DFT results

C15b Laves phase MgCu4Sn, neutral Mg_Sn, 24-atom cell by DFT (PBEsol) => DOS near E_F (about ±0.4 eV) 0.328 states/eV per atom
Fe4 S1 Te3 (Fmm2) by DFT (PBEsol) => DOS near E_F (about ±0.4 eV) 0.853 states/eV per atom, spin polarization around the Fermi energy -7.87 %, highest spin moment of any atom 1.689 μ_B
LiMg2Pt (Fm-3m), neutral Pt vacancy, 32-atom cell by optB88-vdW => DOS near E_F (about ±0.4 eV) 0.340 states/eV per atom
Co1 Ru1 Ta1 Ti1 (P4mm) by DFT (PBEsol) => DOS near E_F (about ±0.4 eV) 0.902 states/eV per atom, spin polarization around the Fermi energy 2.80 %, Hill-averaged shear modulus G_H 73.36 GPa, VRH Young's modulus 197.6 GPa, C11 314.9 GPa, C12 154.3 GPa
Si1 Sn1 (R3m) by DFT (LDA) => DOS near E_F (about ±0.4 eV) 0.116 states/eV per atom
Cl6 Ti1 Zr1 (P-31m), Se_Cl, 16.7% Se by DFT (LDA) => DOS near E_F (about ±0.4 eV) 0.190 states/eV per atom, total magnetic moment per cell 0.000 μ_B, highest spin moment of any atom 0.000 μ_B
beta-Nb2N (P-31m), neutral O interstitial, 27-atom cell by DFT (PBEsol) => DOS near E_F (about ±0.4 eV) 0.463 states/eV per atom
C1 Hf2 N1 (R-3m), neutral N_C, 28-atom cell by DFT (PBEsol) => DOS near E_F (about ±0.4 eV) 0.218 states/eV per atom
As1 B2 N1 (P1) by PBE+D3(BJ) (remark: doubtful: it relaxed to a cell whose proportions differ from the given one's by over 8%) => DOS near E_F (about ±0.4 eV) 0.178 states/eV per atom
LiSn2As2 (C2/m) by DFT (PBE) => DOS near E_F (about ±0.4 eV) 0.301 states/eV per atom, maximum zone-centre vibrational frequency of the computational cell 232.9 cm^-1
orthorhombic PtSi (Pnma) by DFT (PBE) => DOS near E_F (about ±0.4 eV) 0.238 states/eV per atom
NiCo2S4 (nickel cobalt sulphide) (I41/amd), Mg_Co, 1 in 8 by DFT (LDA) => DOS near E_F (about ±0.4 eV) 0.667 states/eV per atom
S5 Te3 Ti1 V1 W2 (Cm) by r2SCAN+D3(BJ) (remark: doubtful) => DOS near E_F (about ±0.4 eV) 0.426 states/eV per atom
C5 Nb2 Si3 (R3m), Ta_Nb (site 2 of 2), 16.7% Ta by DFT (PBEsol) => DOS near E_F (about ±0.4 eV) 0.346 states/eV per atom
Cr4 Nb1 Ta1 (P63mc) by DFT (r2SCAN) => DOS near E_F (about ±0.4 eV) 0.893 states/eV per atom, TaCr2–NbCr2 mixing energy (P63/mmc endmembers as reference) 0.462 meV atom⁻¹
Al (aluminium) (I4/mmm), Fe_Al, 1 in 36 by DFT (PBEsol) => DOS near E_F (about ±0.4 eV) 0.429 states/eV per atom, spin polarization around the Fermi energy -5.10 %, total magnetic moment per cell 0.923 μ_B, highest spin moment of any atom 1.062 μ_B